Simulation summary

| Compound | Space group | Case | Method | Remark | Result |
|---|---|---|---|---|---|
| Ru-Co compound Ru$_4$Co | - | (0001) thin film, ~11 Å thick ({111} of the parent cubic lattice) | GGA-PBEsol | - | lattice constant a 2.640 Å; mean distance to the nearest neighbour 2.572 Å; height between the outermost atoms 8.299 Å |
| SiGe$_3$C$_4$ | Amm2 | - | GFN1-xTB (tight binding) | - | calculated band gap 2.86 eV |
| Ag-In compound Ag$_4$In | I4/m | - | SCAN+rVV10 | - | calculated band gap 0.00 eV |
| ZnGeSbP | I2$_1$2$_1$2$_1$ | - | GGA-PBEsol | - | bulk modulus 64 GPa |
| ZrBi | P4/nmm | neutral C interstitial, 32-atom cell | GGA-PBEsol | - | largest shift of a host atom 0.153 Å |
| Ni$_5$Si$_2$ (nickel silicide) | Cccm | - | PET-OMat-S (machine-learned potential) | - | volume 11.1 Å³/atom |
| Ti4SiC2S | P-6m2 | - | optB88-vdW | - | density of states within about 0.4 eV of the Fermi level 0.382 states/eV per atom |
| HgZnTe$_2$ (mercury zinc telluride) | Pmn2$_1$ | (100) surface plane, thickness t = 6.6 Å | r2SCAN+rVV10 | - | ionization energy 5.28 eV |
| Mg$_2$Nb$_2$O$_7$ (magnesium niobium oxide) | C2/m | (110) surface plane, thickness t = 15.5 Å | HSEsol | - | calculated smallest direct gap 4.699 eV |
| Mg$_3$BN$_3$ | P4/mmm | - | HSE | - | onset of strong absorption (10 per μm) 4.418 eV; reflectance at 589 nm 13.98 %; refractive index at 589 nm 2.191; extinction coefficient at 589 nm 0.080; refractive index at 193 nm 2.330; extinction coefficient at 193 nm 0.519 |
| Ru3Ni | P-6m2 | - | r²SCAN | - | density of states within about 0.4 eV of the Fermi level 0.998 states/eV per atom |
| RuNi2Al3 | P4/mmm | (101) surface, 8.4 Å film | GGA-PBEsol | - | density of states within about 0.2 eV of the Fermi level 0.571 states/eV per atom |
| Hf$_2$PtS$_3$Se$_3$ | - | two-dimensional structure | HSE | - | electron affinity 4.52 eV |
| BaAsF | C2/m | (010) surface, 4.5 Å film | HSE | - | ionization energy 2.99 eV |
| Mg$_2$GaAl$_3$O$_8$ (magnesium gallium aluminum oxide) | R3m | - | SCAN0 | - | calculated widest gap near the Fermi level 6.633 eV; calculated gap between filled and empty levels 6.633 eV |
| Hg$_3$Zn$_3$S$_4$Se$_2$ | Pmm2 | Cu-for-Zn substitution ($\mathrm{Cu_{Zn}}$) (site 3 of 3), site fraction 1/6 | LDA | - | calculated gap between filled and empty levels 0.000 eV |
| Pd2SeS3 | P21 | As substituting for Se, 1 in 4 | MACE-MPA-0 (machine-learned potential) | doubtful: it includes the strain energy of another functional's geometry | substitution energy 0.29 eV |
| ZrS2 | - | (001) film, about 13 Å thick, with Te for the outermost S | HSE | doubtful: the gap is so narrow that the bands may be crossed or inverted | calculated band gap 0.13 eV |
| HfNb$_5$C$_4$ (hafnium niobium carbide) | P$\bar{1}$ | neutral missing C atom ($\mathrm{v_{C}}$) (next to 1 Hf and 5 Nb), 30-atom cell, chemical potentials of the pure elements | GGA-PBEsol | doubtful: it relaxed to a cell whose proportions differ from the given one's by over 8% | formation energy 2.73 eV |
| Mg-Cu-Zn compound Mg$_4$Cu$_5$Zn | P4/mmm | (110) surface plane, thickness t = 6.5 Å | HSEsol | - | calculated band gap 0.00 eV |
| D024 TiPd3 | P63/mmc | As substituting for Ti (site 2 of 2), 25% As | r²SCAN | - | density of states within about 0.4 eV of the Fermi level 0.488 states/eV per atom |
| MgCd$_2$Zn$_2$S$_5$ (magnesium cadmium zinc sulfide) | Cm | (010) surface plane, thickness t = 3.9 Å | r2SCAN+D4 | - | ionization energy 6.41 eV |
| InGa$_4$AlSb$_6$ (indium gallium aluminum antimonide) | P2 | neutral In on the Ga site ($\mathrm{In_{Ga}}$) (site 2 of 2), calculated in a cell of 24 atoms | evGW0@r2SCAN | - | calculated widest gap near the Fermi level 0.992 eV; calculated gap between filled and empty levels 0.992 eV |
| Sn$_2$GeSi$_9$ | P1 | - | HSE | - | calculated widest gap near the Fermi level 0.782 eV; calculated gap between filled and empty levels 0.782 eV |